{"formula": "Ca-Mg-In compound Ca3Mg3In2", "sg": "P-62m", "case": "neutral magnesium on the indium site (Mg_In), vs. pure elements, 24 atoms/cell", "xc": "LDA", "remark": "doubtful: it includes the strain energy of another functional's geometry", "formation energy [eV]": 0.99}
{"formula": "Au4Cu", "sg": "I4/mmm", "case": "neutral Au-on-Cu antisite, 25-atom cell, Au-rich", "xc": "r2SCAN+SOC", "remark": "doubtful: it includes the strain energy of another functional's geometry", "formation energy [eV]": 0.13}
{"formula": "palladium tin sulfide PdSnS", "sg": "P2_13", "case": "neutral sulfur on the palladium site (S_Pd), vs. pure elements, 24 atoms/cell", "xc": "LDA", "remark": "doubtful: it includes the strain energy of another functional's geometry", "formation energy [eV]": 0.69}
{"formula": "ordered GaAs0.125Sb0.875", "sg": "Amm2", "case": "neutral arsenic on the antimony site (As_Sb) (site 3 of 4), vs. pure elements, 32 atoms/cell", "xc": "PBEsol", "formation energy [eV]": -0.26}
{"formula": "Ru-Pt-Ag-Al compound Ru2Pt5AgAl7", "sg": "Cm", "case": "neutral platinum vacancy defect (Vac_Pt) (site 5 of 5), vs. pure elements, 45 atoms/cell", "xc": "HSE06", "remark": "doubtful: it includes the strain energy of another functional's geometry", "formation energy [eV]": 2.37}
{"formula": "Sc6Te2Se", "sg": "C2/m", "case": "neutral interstitial selenium (Se_i), vs. pure elements, 27 atoms/cell", "xc": "r2SCAN+SOC", "remark": "doubtful: it includes the strain energy of another functional's geometry", "formation energy [eV]": -1.32}
{"formula": "zirconium titanium selenide ZrTi2Se6", "case": "neutral selenium vacancy defect (Vac_Se) (next to 1 Ti and 2 Zr) in a sheet, vs. pure elements, 27 atoms/cell", "xc": "r2SCAN+D3(BJ)", "remark": "doubtful: it includes the strain energy of another functional's geometry", "formation energy [eV]": 2.57}
{"formula": "strontium gadolinium oxide Sr3Gd4O9", "sg": "R3", "case": "neutral interstitial strontium (Sr_i), vs. pure elements, 32 atoms/cell", "xc": "MACE-MPA-0 (machine-learned potential)", "formation energy [eV]": 0.73}
{"formula": "Y-Pd-In compound YPd9In2", "sg": "P4/mmm", "case": "neutral palladium vacancy defect (Vac_Pd) (site 2 of 4), vs. pure elements, 24 atoms/cell", "xc": "PBEsol", "formation energy [eV]": 1.24}
{"formula": "Sn3Si4C3", "sg": "P1", "case": "neutral carbon vacancy defect (Vac_C) (site 3 of 3), vs. pure elements, 30 atoms/cell", "xc": "LDA", "remark": "doubtful: it includes the strain energy of another functional's geometry", "formation energy [eV]": -2.25}
{"formula": "ordered Zr0.4Ti0.6N", "sg": "Immm", "case": "neutral titanium on the zirconium site (Ti_Zr), vs. pure elements, 50 atoms/cell", "xc": "r2SCAN+SOC", "remark": "doubtful: it includes the strain energy of another functional's geometry", "formation energy [eV]": -0.12}
{"formula": "Ni-Cu compound Ni5Cu7", "sg": "Pmm2", "case": "neutral nickel vacancy defect (Vac_Ni) (site 2 of 5), in the nickel-rich limit, using a cell of 48 atoms", "xc": "r2SCAN+rVV10", "remark": "doubtful: it includes the strain energy of another functional's geometry", "formation energy [eV]": 1.26}
{"formula": "LaPd9In2", "sg": "P4/mmm", "case": "neutral Pd vacancy (site 1 of 4), 24-atom cell, from the pure elements", "xc": "SG4", "remark": "doubtful: it includes the strain energy of another functional's geometry", "formation energy [eV]": 1.46}
{"formula": "hafnium vanadium phosphide HfV2P", "sg": "Cmcm", "case": "neutral vanadium vacancy defect (Va_V), vs. pure elements, 24 atoms/cell", "xc": "PET-OMat-S (machine-learned potential)", "formation energy [eV]": 2.59}
{"formula": "copper cadmium aluminum sulfide CuCdAlS3", "sg": "Cm", "case": "neutral cadmium on the aluminum site (Cd_Al), vs. pure elements, 36 atoms/cell", "xc": "HSE06", "remark": "doubtful: it includes the strain energy of another functional's geometry", "formation energy [eV]": 2.53}
{"formula": "TiCrIr6", "sg": "P-6m2", "case": "neutral C interstitial, 24-atom cell, from the pure elements", "xc": "r2SCAN+rVV10", "remark": "doubtful: it includes the strain energy of another functional's geometry", "formation energy [eV]": 1.89}
{"formula": "TiMoS2Se2", "sg": "P3m1", "case": "neutral titanium vacancy defect (Vac_Ti), vs. pure elements, 24 atoms/cell", "xc": "LDA", "remark": "doubtful: it includes the strain energy of another functional's geometry", "formation energy [eV]": 4.63}
{"formula": "ordered Sr0.5Ca0.5CrO4", "sg": "I-4m2", "case": "neutral oxygen vacancy defect (Vac_O) (site 1 of 2), vs. pure elements, 36 atoms/cell", "xc": "PBEsol", "formation energy [eV]": 3.76}
{"formula": "Ga7PAs5Sb", "sg": "Cm", "case": "neutral arsenic vacancy defect (Vac_As) (site 2 of 5), vs. pure elements, 42 atoms/cell", "xc": "r2SCAN+D3(BJ)-ATM", "remark": "doubtful", "formation energy [eV]": 3.82}
{"formula": "cesium potassium antimonide CsKSb3", "sg": "Fmmm", "case": "neutral interstitial antimony (Sb_i), vs. pure elements, 30 atoms/cell", "xc": "PBEsol", "formation energy [eV]": 0.81}
{"formula": "Hf2TaSe3Te3", "sg": "P3m1", "case": "neutral interstitial tellurium (Te_i), vs. pure elements, 36 atoms/cell", "xc": "PET-OMat-S (machine-learned potential)", "remark": "doubtful: it includes the strain energy of another functional's geometry", "formation energy [eV]": 1.98}
{"formula": "VMo2TaS8", "sg": "P3m1", "case": "neutral S vacancy (site 6 of 8), 36-atom cell, from the pure elements", "xc": "r²SCAN", "remark": "doubtful: it includes the strain energy of another functional's geometry", "formation energy [eV]": 2.87}
{"formula": "tin platinum oxide SnPt2O6", "case": "neutral platinum vacancy defect (Vac_Pt) in a sheet, vs. pure elements, 27 atoms/cell", "xc": "GAM", "remark": "doubtful: it includes the strain energy of another functional's geometry", "formation energy [eV]": 3.97}
{"formula": "In2Ga4PAs5", "sg": "Cm", "case": "neutral In vacancy (next to 2 As and 2 P), 36-atom cell, from the pure elements", "xc": "PBEsol", "formation energy [eV]": 3.43}
{"formula": "titanium gallium carbide Ti2GaC", "sg": "R-3m", "case": "neutral carbon on the gallium site (C_Ga), vs. pure elements, 64 atoms/cell", "xc": "MACE-MPA-0 (machine-learned potential)", "formation energy [eV]": 3.39}
{"formula": "sodium hexatitanate", "sg": "C2/m", "case": "neutral titanium on the sodium site (Ti_Na), vs. pure elements, 42 atoms/cell", "xc": "r2SCAN+D3(BJ)-ATM", "formation energy [eV]": 1.50}
{"formula": "ordered TaW1.5Mo0.5N3", "sg": "P3m1", "case": "neutral molybdenum vacancy defect (Vac_Mo), vs. pure elements, 48 atoms/cell", "xc": "r²SCAN", "formation energy [eV]": 0.37}
{"formula": "Mg-Zr-Pd compound MgZrPd", "sg": "P31m", "case": "neutral palladium on the magnesium site (Pd_Mg), vs. pure elements, 27 atoms/cell", "xc": "PET-OMAD-S (machine-learned potential)", "formation energy [eV]": -0.84}
{"formula": "Mg-Bi compound Mg4Bi3", "sg": "I-43d", "case": "neutral magnesium vacancy defect (Vac_Mg), in the bismuth-rich limit, using a cell of 28 atoms", "xc": "PET-MAD-S 1.6 (machine-learned potential)", "formation energy [eV]": 0.64}
{"formula": "palladium gold arsenide Pd5AuAs", "sg": "P4/mmm", "case": "neutral gold vacancy defect (Vac_Au), vs. pure elements, 28 atoms/cell", "xc": "optB88-vdW", "remark": "doubtful: it includes the strain energy of another functional's geometry", "formation energy [eV]": 1.57}
{"formula": "Sc5Sb4Bi", "sg": "Immm", "case": "neutral Sc vacancy (site 2 of 3), 30-atom cell, from the pure elements", "xc": "HSE06", "remark": "doubtful: it includes the strain energy of another functional's geometry", "formation energy [eV]": 4.28}
{"formula": "ordered LaP0.2Sb0.8", "sg": "I4/mmm", "case": "neutral antimony vacancy defect (Vac_Sb) (site 2 of 2), vs. pure elements, 30 atoms/cell", "xc": "LDA", "remark": "doubtful: it includes the strain energy of another functional's geometry", "formation energy [eV]": 3.28}